Mo3Al in No. 223, isolated [110] wire in vacuum, 0.81 nm in diameter,, wire stoichiometry Al6Mo18, 24 atoms in the 1D unit cell, temperature 300 K, axial current flow; r2SCAN (remark: not checked against measurements; magnetic here, unlike the bulk, perhaps spuriously; functionals differ widely on its moments; its moments gain little, and may vanish with more k-points; very sensitive to the Fermi level); ballistic conductance (Fermi level shifted by -0.2 eV): 2.07 G₀; ballistic conductance (Fermi level shifted by -0.1 eV): 2.05 G₀; ballistic conductance (Fermi level shifted by +0.1 eV): 0.949 G₀; ballistic conductance (Fermi level shifted by +0.2 eV): 1.76 G₀
Pd2Al3 in No. 164, isolated [10-10] wire in vacuum, 0.44 nm in diameter,, wire stoichiometry Al4Pd3, 7 atoms in the 1D unit cell, temperature 300 K, axial current flow; RPBE on rescaled r2SCAN geometries (remark: not checked against measurements; partly reconstructed from the ideal cut; run without spin, though it may be magnetic); ballistic conductance (Fermi level shifted by -0.2 eV): 1.00 G₀; ballistic conductance (Fermi level shifted by -0.1 eV): 1.03 G₀; ballistic conductance (Fermi level shifted by +0.1 eV): 1.72 G₀; ballistic conductance (Fermi level shifted by +0.2 eV): 1.09 G₀
tantalum disilicide (TaSi2) in No. 180, isolated [10-10] wire in vacuum, 0.58 nm in diameter,, wire stoichiometry Ta5Si10, 15 atoms in the 1D unit cell, temperature 300 K, axial current flow; RPBE on rescaled r2SCAN geometries (remark: not checked against measurements; partly reconstructed from the ideal cut); ballistic conductance (Fermi level shifted by -0.2 eV): 0.994 G₀; ballistic conductance (Fermi level shifted by -0.1 eV): 1.05 G₀; ballistic conductance (Fermi level shifted by +0.1 eV): 1.99 G₀; ballistic conductance (Fermi level shifted by +0.2 eV): 1.98 G₀
zirconium disilicide (ZrSi2) in No. 63, isolated [100] wire in vacuum, 0.93 nm in diameter,, wire stoichiometry Zr5Si10, 15 atoms in the 1D unit cell, temperature 300 K, axial current flow; r2SCAN (remark: not checked against measurements; partly reconstructed from the ideal cut; magnetic here, unlike the bulk, perhaps spuriously; its moments gain little, and may vanish with more k-points); ballistic conductance: 1.99 G₀; ballistic conductance per cross-sectional area: 0.226 ×10¹⁵ S/m²; ratio to the bulk's ballistic conductance per area: 0.682; ratio to the bulk's conductivity (at the same constant relaxation time): 0.432; share of the ballistic conductance in the majority spin channel: 73 %
tantalum mononitride (TaN) in No. 225, isolated [100] wire in vacuum, 0.43 nm in diameter,, wire stoichiometry Ta3N3, 6 atoms in the 1D unit cell, temperature 300 K, axial current flow; RPBE on rescaled r2SCAN geometries (remark: not checked against measurements); ballistic conductance: 2.35 G₀; ballistic conductance per cross-sectional area: 1.23 ×10¹⁵ S/m²; ratio to the bulk's ballistic conductance per area: 0.848; ratio to the bulk's conductivity (at the same constant relaxation time): 0.468